Simulation summary

compound	space group	method	result
CrMn	Pm-3m	r2SCAN	mean Bader basin volume (Cr) 13.7 Å³; mean Bader basin volume (Mn) 14.5 Å³
MnSc3O7	P21	r²SCAN+U	mean Bader basin volume (Mn) 6.6 Å³; mean Bader basin volume (Sc) 8.4 Å³; mean Bader basin volume (O) 12.2 Å³
orthorhombic BaGa$_2$Sn	Pnma	r2SCAN	mean Bader basin volume (Ba) 28.6 Å³; mean Bader basin volume (Ga) 24.8 Å³; mean Bader basin volume (Sn) 31.1 Å³
orthorhombic As$_2$NiRb$_2$	Cmcm	r²SCAN+rVV10	mean Bader basin volume (Rb) 28.5 Å³; mean Bader basin volume (Ni) 15.9 Å³; mean Bader basin volume (As) 33.9 Å³
HfTaMn4	P-6m2	r2SCAN	mean Bader basin volume (Hf) 14.6 Å³; mean Bader basin volume (Ta) 17.8 Å³; mean Bader basin volume (Mn) 14.4 Å³
Sc5GaAl2	I4/mcm	r2SCAN	mean Bader basin volume (Sc) 14.1 Å³; mean Bader basin volume (Ga) 34.6 Å³; mean Bader basin volume (Al) 30.8 Å³
monoclinic AgGa$_3$Sc$_6$	P2$_1$/m	r2SCAN	mean Bader basin volume (Sc) 13.4 Å³; mean Bader basin volume (Ag) 32.1 Å³; mean Bader basin volume (Ga) 29.5 Å³
Y3AgAu	Cmcm	r2SCAN	mean Bader basin volume (Y) 20.3 Å³; mean Bader basin volume (Ag) 29.9 Å³; mean Bader basin volume (Au) 34.2 Å³